Task: estimate the r2SCAN ΔSCF on r2SCAN+rVV10 geometries result for a surface Al atom (bonded to 5 O; 0.7 Å below the adsorbate-free surface's top heavy atom) beside intact adsorbed SnCl4 on clean α-Al2O3(0001) surface (surface concentration Γ = 0.73 nm⁻²) (remark: its lab check passed, but had no case like this; partly dissociated, with a bond stretched by over 18%; at best metastable, as a reacted form is lower).
Answer: EB(Al 2p3/2) − EB(substrate Al 2p3/2) -0.18 eV, initial-state contribution to the Al 2p3/2 core-level shift relative to the substrate peak -0.26 eV and Al 2p3/2 final-state shift vs. the substrate line 0.08 eV

Task: estimate the r2SCAN ΔSCF on r2SCAN+rVV10 geometries result for a surface Al atom (bonded to 3 N and F; 1.8 Å below the adsorbate-free surface's top heavy atom; one of 2 alike) beside intact adsorbed NH3 on AlN(0001) with 0.75 F per top-layer Al atom (surface concentration Γ = 1.00 nm⁻²) (remark: its lab check passed, but had no case like this; the slab has an unscreened polarization field; the slab's own field lowers the top's lines by roughly 0.55 eV against the substrate's; a bond of the surface opens).
Answer: EB(Al 2p3/2) − EB(substrate Al 2p3/2) 0.90 eV and initial-state contribution to the Al 2p3/2 core-level shift relative to the substrate peak 0.60 eV